Computed values

DFT-LDA run on β-InSe in P63/mmc (remark: doubtful: it includes the strain energy of another functional's geometry) finished: formation energy = -0.47 eV per atom; vs expt.: InSe (phase not stated): formation enthalpy -28.2 kcal/mol (298 K, combustion calorimetry)
DFT-LDA run on orthorhombic germanium(II) selenide (remark: doubtful: it includes the strain energy of another functional's geometry) finished: formation energy = -0.20 eV per atom; vs expt.: formation enthalpy -50.3 kJ/mol (298.15 K)
r2SCAN meta-GGA run on NbPSe in Immm finished: formation energy = -0.83 eV per atom
DFT-LDA run on monoclinic ordered InTe0.5Se0.5 in C2/m, monoclinic, isolated sheet, 1 ML (remark: doubtful: it includes the strain energy of another functional's geometry) finished: formation energy = -0.26 eV per atom
revPBE run on rhombohedral Y2LaH6F3 in R-3m, rhombohedral (remark: doubtful: it includes the strain energy of another functional's geometry) finished: formation energy = -1.70 eV per atom
MACE-MPA-0 (machine-learned potential) run on double perovskite ReSr2LiO6 in I4/m, tetragonal finished: formation energy = -2.49 eV per atom
PET-MAD-S 1.6 (machine-learned potential) run on orthorhombic Sn2Si9Ge in Fmm2, orthorhombic finished: formation energy = 0.19 eV per atom
SevenNet-l3i5 (machine-learned potential) run on orthorhombic Au3AgCs4O4 in Fmm2, orthorhombic finished: formation energy = -0.84 eV per atom